Crystal & Space group & Method & Density of states N(E) averaged over approximately E$_{F}$ ± 0.2 eV [states/eV per atom] \\
\hline
orthorhombic AgAlOSe & Pmm2 & DFT (PBE) & 0.128 \\